DFT results

brannerite UTi₂O₆, (110) face, film thickness 10.3 Å | SevenNet-l3i5 (machine-learned potential) | specific surface energy 0.69 J/m²
SrZn₃ [C2/m], (100) face, film thickness 15.2 Å | r2SCAN | specific surface energy 0.71 J/m²
LaAuS₂ [C2/m], (010) face, film thickness 11.5 Å | HSE03 (remark: doubtful: it includes the strain energy of another functional's geometry) | specific surface energy 0.49 J/m²
ScAg₈ [I4/mmm], (110) face, film thickness 6.1 Å | BLYP | specific surface energy 0.58 J/m²
ZrIrSi [Pnma], (100) face, film thickness 13.0 Å | PBEsol | specific surface energy 2.78 J/m²
Cd6S2Se3Te [P31m], (10-10) surface, 19.3 Å film | PBEsol | specific surface energy 0.33 J/m²
Heusler ZrNi₂Sn, (110) face, film thickness 8.8 Å | LDA | specific surface energy 1.91 J/m²
PoGa2Se4 [I4/m], (101) surface, 9.7 Å film | revTPSS (remark: doubtful: it includes the strain energy of another functional's geometry) | specific surface energy 0.29 J/m²
KBiSe₂ [R3m], (112̄0) face, film thickness 6.3 Å | PBEsol | specific surface energy 0.49 J/m²
CaZnPH [R-3m], (11-20) surface, 9.9 Å film | r2SCAN | specific surface energy 0.82 J/m²
MgAgCu [P4/nmm], (001) face, film thickness 10.0 Å | HSE06 (remark: doubtful: it includes the strain energy of another functional's geometry) | specific surface energy 0.92 J/m²
SrRuGe₃ [P6₃/mmc], (112̄0) face, film thickness 6.1 Å | HSE06 (remark: doubtful: it includes the strain energy of another functional's geometry) | specific surface energy 0.75 J/m²
CaY3Zr2N6 [C2/m], (100) surface, 21.3 Å film | PET-OMAD-S (machine-learned potential) | specific surface energy 1.27 J/m²
BiIn₂GaS₆ [P2₁/m], (010) face, film thickness 7.6 Å | HISS+SOC (remark: doubtful: it includes the strain energy of another functional's geometry) | specific surface energy 0.27 J/m²
Pd₈InSn₂ [Immm], (001) face, film thickness 6.1 Å | HSE06 (remark: doubtful: it includes the strain energy of another functional's geometry) | specific surface energy 1.36 J/m²
Pb₂CdSeTe₂ [P3m1], (112̄0) face, film thickness 10.9 Å | BLYP (remark: doubtful: it includes the strain energy of another functional's geometry) | specific surface energy 0.06 J/m²